| Compound | Case | Theory | Remark | Result |
|---|---|---|---|---|
| H-terminated Si(110) except at the reaction site | reaction GeH4(g) → GeH3* + H* (dissociative adsorption) at two bonded surface atoms (bare Si and bare Si), periodic surface cell, 1.25 nm² | transition-state theory on HSE06-D3(BJ)//r2SCAN+rVV10 | r2SCAN+rVV10 missed its lab check on barriers | log10 k_ads→TS (k in s⁻¹) at 800 °C 10.2; log10 k_ads→TS (k in s⁻¹) at 1000 °C 10.5 |
| a-SiO2 with 4.1 OH/nm² | reaction O-H* + O-AlMe(OiPr)* → (O)2Al(OiPr)* + CH4 (later ligand exchange; following O-H* + AlMe2(OiPr) → O-AlMe(OiPr)* + CH4; the grafted Al is bonded to one O and one OH of the surface), periodic surface cell, 1.45 nm² | transition-state theory on ωB97M-V//r2SCAN+rVV10 | r2SCAN+rVV10 missed its lab check on barriers; a higher saddle may lie on the way; one patch of a glass that a learned potential made | log10 k (k in s⁻¹) at 100 °C -0.1; log10 k (k in s⁻¹) at 200 °C 2.5; log10 k (k in s⁻¹) at 300 °C 4.2; log10 k (k in s⁻¹) at 400 °C 5.4 |